Calculated properties

## C20H22O6 [C2]
r²SCAN+rVV10 results
shear modulus of elasticity: 5.1 GPa
Young's modulus E: 13.8 GPa
Poisson's ratio ν: 0.35
ρ_calc: 1.48 g/cc
bulk modulus B: 14.8 GPa
Ranganathan–Ostoja-Starzewski anisotropy index: 1.9

## Ba5P8 [C2/m]
r²SCAN+rVV10 results
shear modulus of elasticity: 24.3 GPa
Young's modulus E: 61.4 GPa
Poisson's ratio ν: 0.26
ρ_calc: 4.04 g/cc
bulk modulus B: 43.1 GPa
Ranganathan–Ostoja-Starzewski anisotropy index: 0.42

## Ir4PdB4 [P-1]
DFT-r2SCAN results
shear modulus of elasticity: 64.6 GPa
Young's modulus E: 177 GPa
Poisson's ratio ν: 0.37
ρ_calc: 13.3 g/cc
bulk modulus B: 215 GPa
Ranganathan–Ostoja-Starzewski anisotropy index: 1.9

## Zr6VTe2 [P-62m]
DFT-r2SCAN results
shear modulus of elasticity: 50.2 GPa
Young's modulus E: 130 GPa
Poisson's ratio ν: 0.30
ρ_calc: 7.21 g/cc
bulk modulus B: 107 GPa
Ranganathan–Ostoja-Starzewski anisotropy index: 0.41

## BaGa4 [I4/mmm]
DFT-r2SCAN results
shear modulus of elasticity: 37.1 GPa
Young's modulus E: 90.5 GPa
Poisson's ratio ν: 0.22
ρ_calc: 6.18 g/cc
bulk modulus B: 53.8 GPa
Ranganathan–Ostoja-Starzewski anisotropy index: 0.27

## Ca3Pd4In4 [Immm]
DFT-r2SCAN results
shear modulus of elasticity: 20.0 GPa
Young's modulus E: 55.1 GPa
Poisson's ratio ν: 0.38
ρ_calc: 6.79 g/cc
bulk modulus B: 75.0 GPa
Ranganathan–Ostoja-Starzewski anisotropy index: 1.9

## NaMgRhF6 [P-31c]
DFT-r2SCAN results
shear modulus of elasticity: 24.4 GPa
Young's modulus E: 62.5 GPa
Poisson's ratio ν: 0.28
ρ_calc: 3.84 g/cc
bulk modulus B: 41.4 GPa
Ranganathan–Ostoja-Starzewski anisotropy index: 0.89

## SrCaZnGa [Amm2]
DFT-r2SCAN results
shear modulus of elasticity: 16.7 GPa
Young's modulus E: 42.5 GPa
Poisson's ratio ν: 0.27
ρ_calc: 3.84 g/cc
bulk modulus B: 29.6 GPa
Ranganathan–Ostoja-Starzewski anisotropy index: 1.8